First-principles data

Within DFT (PBE), LaBiAl2O6 in P-3m1, No. 164 is found to have a hole eff. mass (directional harmonic avg.) of 2.030 mₑ.

ordered Si0.5Sn0.5O2 in P-4m2, No. 115 was studied in DFT (PBEsol), where its hole eff. mass (directional harmonic avg.) equals 1.488 mₑ.